Simulation summary

GGA-PBEsol predicts that ordered CuAl0.5In0.5O2 in R-3m, no. 166 has a computed band gap of 0.50 eV.
rev-vdW-DF2 gives PbAs in P63/mmc a mean atomic volume of 27.1 Å^3/atom.
vdW-DF-cx predicts that ordered Hf0.5Ti0.5Te2 in P2/m, no. 10 has a computed band gap of 0.00 eV.
GGA-PBEsol gives Au2 Mn1 Rh5 in I4/mmm, no. 139 (remark: not the ground state) a bulk modulus B of 233 GPa.